Crystal; System; Functional; Remark; abs(E_vac(top face) − E_vac(bottom face)) [eV]
antipolar Pbca Hf0.5Zr0.5O2 (100) slab in vacuum (6 cation layers); indices in the a, b, c = 10.0, 5.2, 5.1 Å setting, Hf/Zr alternating plane by plane, after adsorption of 2 HF per side per 27 Å² cell; PBEsol on r2SCAN+rVV10 geometries; "not checked against measurements; sensitive to the arrangement of H"; 0.00